When a neutral vacancy on the Li sublattice in Li2HgHF6 [C2/m, No. 12] (30-atom supercell, referenced to the pure elements) is calculated with HSE06 (remark: doubtful: it includes the strain energy of another functional's geometry), the E_f is 6.47 eV.
We ran r2SCAN on Fe substituting for Ru (site 3 of 3) in Ru3Rh2Co5 [P3m1, No. 156] (doped with 16.7% iron) and found that its D(E) averaged from about 0.4 eV below to about 0.4 eV above EF is 1.074 states/eV per atom, its spin polarization P close to the Fermi level is -14.06 %, its total spin magnetic moment of the cell is 21.27 Bohr magnetons and its maximum local spin moment is 3.022 Bohr magnetons.
When a δ-manganese(II) orthogermanate(010) slab (9.3 Å thick film) is calculated with r2SCAN+rVV10 (remark: not the ground state), the EA is 3.71 eV.
When a Ga3Al2P5(100) slab [Imm2, No. 44] (7.7 Å thick film) is calculated with HISS, the theoretical bandgap energy is 2.35 eV.